DFT results

TmMn6Sn6 [P6/mmm] was studied in r2SCAN, where its V$_{zz}$(Mn) equals -3.98 ×10²¹ V/m², its EFG asymmetry parameter η at the Mn site equals 0.57, its absolute value of the nuclear quadrupole coupling constant of manganese equals 31.8 MHz and its maximum manganese nuclear quadrupole resonance (NQR) frequency equals 9.03 MHz.